DFT results

| crystal | space group | system | theory | remark | magnetic moment [μ_B/atom] |
|---|---|---|---|---|---|
| Co4NiPt4Cu | Cm | P = 6 GPa | HSE | - | 1.02 |
| Ta2W3Co4 | P-3m1 | - | LDA | doubtful | 0.03 |
| TiCrPd4 | C2/m | - | HLE17 | not the ground state; doubtful | 0.52 |
| CuMn2InS4 | I-42m | constrained to the CuMn2InSe4 lattice | LDA | - | 0.00 |